DFT results

[AM05] RbNaHI (space group P4mm), (110) face, 9.2 Å film: IP = 4.1 eV
[r2SCAN] CdCl2 (space group R-3m), two-dimensional structure, 4 layers: IP = 8.3 eV
[PBE] WMoS4, neutral W_Mo defect in a sheet, 36-atom cell: IP = 5.8 eV
[r2SCAN] Ba2PtH6 (space group Cmce), (110) face, 10.9 Å film: IP = 3.8 eV
[optB86b-vdW] Al2S3 (space group R-3c), (0001) face, 5.4 Å film: IP = 6.1 eV
[HSE06@PBE] Cd3SeTe2 (space group I-4m2), (100) face, 6.8 Å film: IP = 5.7 eV
[PBEsol] alpha-Ga2O3, (10-11) face, 4.1 Å film: IP = 7.1 eV
[TPSS] zinc-blende AlP, (110) face, 3.9 Å film: IP = 6.1 eV
[PBEsol] HgZnTe2 (space group R3m), (11-20) face, 8.9 Å film: IP = 5.1 eV
[LDA] Mg3Zn2O5 (space group Immm), (010) face, 4.2 Å film: IP = 5.3 eV
[LDA] ZrSSe (space group R3m), two-dimensional structure, 1 layer (remark: doubtful): IP = 6.7 eV
[PBE] Sb4SeTe5, sheet: IP = 5.0 eV
[PBE0@PBE] SnSiO4 (space group Cmmm), (010) face, 9.8 Å film: IP = 8.7 eV
[r2SCAN] CaCd2P2 (space group P-3m1), (11-20) face, 6.4 Å film: IP = 4.6 eV
[r2SCAN+D4] InGaAsBi (space group R3m), (11-20) face, 6.6 Å film: IP = 4.7 eV
[LDA] beta-Si3N4 (space group P63/m), (0001) surface, 7.3 Å film: IP = 6.1 eV
[HSE06@PBE] Ba2YNbO6 (space group Fm-3m), (110) face, 11.9 Å film: IP = 6.4 eV
[PBEsol] wurtzite ZnSe (space group P63mc), (10-10) surface, 6.9 Å film: IP = 5.7 eV [measured: ZnSe (F-43m): ionisation energy = 6.7 eV (approximate)]
[r2SCAN] GaAlSb2 (space group P3m1), (11-20) face, 6.6 Å film: IP = 5.2 eV
[vdW-DF-C09] Ga2Al3P4As (space group R3m), (11-20) surface, 5.8 Å film: IP = 5.4 eV
[PBE] TaAs (space group I4_1md), (100) face, 3.5 Å film: IP = 4.9 eV
[PBEsol] Mo2S3Te, two-dimensional structure: IP = 5.3 eV
[PBE] zinc-blende ScN (space group F-43m), (110) face, 6.8 Å film: IP = 3.6 eV
[PBE+D3(BJ)] ZnSiN2 (space group R-3m), (11-20) face, 5.7 Å film: IP = 5.4 eV